First-principles data

1. hexagonal Ge1 Si1 (space group P6$_{3}$mc, #186): GFN1-xTB (tight binding) lowest Γ-point phonon frequency excluding acoustic modes (imaginary reported as negative) 46.51 cm⁻¹
2. trigonal Co2 Pd1 Si6 (space group P-3m1, #164): PBE cell volume per atom 13.9 Å³/atom